SF6 adsorbed on bare rutile TiO2(110), coverage 0.87 per nm², intact by r2SCAN+rVV10 (remark: not checked against measurements; depends on the slab's thickness) -> adsorbate binding energy E_b (more negative = stronger binding) -0.49 eV
m-HfO2, H_i–N_i complex, N↑ − N↓ equivalent to 0 μB at q = 0 and 1 μB at q = -1 by HSE06 (remark: one charge is never the lowest (negative U)) -> configuration coordinate displacement ΔQ for the 0/-1 transition 3.94 amu^½ Å, largest atomic displacement between the 0 and -1 charge states 0.43 angstrom